With r²SCAN, we obtain for Si₀.₃₆Ta₀.₂₉Al₀.₂₇Ti₀.₀₈O₂.₀₁ glass (remark: a learned potential made the glass) a computed gap with tail states of 3.299 eV. Calculations on amorphous Si50Ta44Ti6 oxynitride with 10% N with r²SCAN (remark: a learned potential made the glass) yield a computed gap with tail states of 3.364 eV. Calculations on amorphous Al50Si29La21 oxide with HSE (remark: a learned potential made the glass) yield a computed gap with tail states of 5.632 eV. With HSE, we obtain for SiAlOxNy glass (Si:Al = 71:29, O:N = 63:37) (remark: a learned potential made the glass) a computed gap with tail states of 4.795 eV. With HSE, we obtain for SiSrScOxNy glass (Si:Sr:Sc = 69:19:12, O:N = 82:18) (remark: a learned potential made the glass) a computed gap with tail states of 4.410 eV. With HSE, we obtain for amorphous Si42La35Al23 oxynitride with 14% N (remark: a learned potential made the glass) a computed gap with tail states of 4.428 eV. Calculations on Si₀.₅₅Al₀.₃₇Ti₀.₀₈O₁.₈₁₅ glass with r²SCAN (remark: a learned potential made the glass) yield a computed gap with tail states of 3.406 eV. Calculations on SiScOxNy glass (Si:Sc = 91:9, O:N = 68:32) with r²SCAN (remark: a learned potential made the glass) yield a computed gap with tail states of 3.158 eV.